Simulation summary

Formula; Space group; Theory; Calculated VBM–CBM gap [eV]
orthorhombic PdPtHf2; Cmmm, orthorhombic; HSE06; 0.0